Ba3Sc2Cr2As2O5 (I4/mmm) was studied in HSE06, where its theoretical band gap equals 0.0 eV.